r2SCAN+rVV10 gives the reaction Si-O + HCl → Si-Cl + H-O of one molecule with one Si-O bond in non-crystalline SiO2 of normal mass density from a bond-switching simulation (in the product state after cleavage of one typical Si–O bond (length 1.61 Å, Si–O–Si angle 146°, Si center bound to 4 O, departing O to 2 Si)) (remark: the glass is a bond-switching model; the attacked bond doesn't fully break) a d(Si–O) between the attacked and leaving atoms of 2.09 Å, a d(Si–Cl) between the attacked atom and the Cl from the molecule of 2.08 Å, a distance between the Cl of the molecule and the transferred H of 3.52 Å and a r(leaving O···transferred H) of 0.97 Å.